DFT results

When wurtzite Ga0.75Sc0.25N with Y on 2.08% of the cation sites (stress-free, one quasi-random Ga35Sc12YN48 cell, single domain) is calculated with DFT-LDA (remark: not checked against measurements), the stiffness coefficient C11 is 296 GPa, the stiffness coefficient C12 is 145 GPa, the stiffness coefficient C13 is 125 GPa, the stiffness coefficient C33 is 257 GPa and the stiffness coefficient C44 is 76 GPa.
When a Zn atom (bonded to 3 O at 1.88 to 1.93 Å) in amorphous InGaZnO4 of low density (4.75 g/cm³) (defect-free, quenched sample 6) is calculated with HSE06 on r2SCAN geometries (remark: such values missed their lab check; a learned potential made the glass), the ⁶⁷Zn NQCC (C_Q) is 53.0 MHz.
We ran transition-state theory on r2SCAN+rVV10 on the reaction B-N + NH3 → B-NH2 + H-N of one molecule with one B-N bond in amorphous SiBCN with 8% H (modelled as Si28B24N54C8H10) (at one 1.58 Å bond picked as typical, with the attacked B bonded to 3 N, and the leaving N to 3 B and 1 Si at angles of 103°, 106° and 136° to the bond) (remark: not checked against measurements; the glass is a bond-switching model; other bonds change too; this glass's gap and easiest reactions may be those of defects; includes the molecule's move from another atom, where it may react more easily; no tunnelling or back reaction) and found that its log10 of the reaction rate constant k in s⁻¹ at 400 °C, starting from the molecular precursor state beside the bond is -2.5 and its log10 of the reaction rate constant k in s⁻¹ at 900 °C, starting from the molecular precursor state beside the bond is 4.1.
We ran transition-state theory on r2SCAN+rVV10 on the reaction [C2H6N]* + MoCl5 → Cl* + [C2H6N]MoCl4 at a full inhibitor layer of (dimethylamino)trimethylsilane (bound by SiMe3(NMe2) → SiC3H9* + C2H6N*; 0.7 per nm²) on dried a-SiO2 substrate with strained Si exposed at the surface and free OH at 1.4 groups/nm² (cell footprint 1.45 nm², gas pressure set to 10 Pa) (remark: not checked against measurements; one patch of a glass that a learned potential made; the slab has a lower form; with estimated vibrations) and found that its log10 of the net rate per site in s⁻¹ at 250 °C, for this reaction in the absence of competing ones is -7.8, its log10 of the net rate per site in s⁻¹ at 400 °C, for this reaction in the absence of competing ones is -6.3 and its log10 of the net rate per site in s⁻¹ at 550 °C, for this reaction in the absence of competing ones is -5.3.